Crystal, Space group, Case, experiment, Theory, Remark, Result
Ag2SeSrTe, P3m1, -, -, rev-vdW-DF2, -, formation energy per atom -0.79 eV/atom
C4Nb2WZr, R3m, -, -, PET-OMAD-S (machine-learned potential), -, bulk modulus B 277 GPa
GeS, Amm2, -, "GeS (orthorhombic, Pnma): band gap = 1.8 eV", HSE06, -, calculated E_gap 0.00 eV
NiPdSrZn5, Imm2, -, -, MGGAC, -, DOS within ~0.2 eV of EF 0.445 states/eV per atom
HfSe4Ta, P-3m1, +0.5% biaxial strain in the (0001) plane, -, LDA, -, DOS within ~0.2 eV of EF 0.430 states/eV per atom
CdRu4Y6Zn, P4/mmm, at 2 GPa, -, BEEF-vdW, -, DOS within ~0.4 eV of EF 0.632 states/eV per atom
Ba4Pt, Pm-3m, -, -, PBEsol, -, DOS within ~0.2 eV of EF 0.760 states/eV per atom; Hill-averaged shear modulus GH 11.31 GPa; aggregate Young's modulus Y (VRH) 28.49 GPa; C11 37.75 GPa; C12 10.77 GPa; C44 10.05 GPa
As4CaLi2Zr, P4mm, "+1.5% biaxial strain in the (110) plane, other dimensions held", -, MACE-MPA-0 (machine-learned potential), -, strain-induced change in total energy 3.512 meV atom⁻¹; mean biaxial stress (tension positive) 1.863 GPa
AgIr6Ni, P4/mmm, -, -, PET-OMat-S (machine-learned potential), -, bulk modulus B 265 GPa
SrSnS2, R-3m, -, -, HSE06, doubtful: it includes the strain energy of another functional's geometry, energy difference ΔE with respect to the Amm2 phase 44.32 meV atom⁻¹
C14H8S2, P21/c, -, -, rVV10, doubtful: two programs disagree under rVV10, effective mass of electrons 2.26 m_0
C26H10F4S4, P21/c, at 0.5 GPa, -, rVV10, -, direction-averaged hole mass mh (harmonic mean) 4.336 m_0